DFT results

formula	space group	method	result
tetragonal TaIrCo6 intermetallic	P4/mmm, No. 123	EV93	density of electronic states g(E) within roughly 0.4 eV on either side of the Fermi level 1.160 states/eV per atom; spin polarization near the Fermi level -35.55 %; largest local spin magnetic moment μ_spin 1.468 μB
monoclinic CoFeSc4Si2Ge2	Cm, No. 8	SevenNet-0 (machine-learned potential)	enthalpy of formation -0.9 eV/atom